{"compound": "in-plane F diffusion at the Cu(111)/TiN(111) coincidence interface (N-terminated TiN)", "system": "4:3 lattice match, 30° rotation, strains of -2.4% and -2.4% in TiN", "method": "GGA-PBEsol", "remark": "the same calculation in r2SCAN missed its lab check; an idealized interface; some host atoms leave their sites in the lowest form", "migration barrier of the interstitial F (along [-101]) [eV]": 0.46, "migration barrier of the interstitial F (along [1-21]) [eV]": 0.46}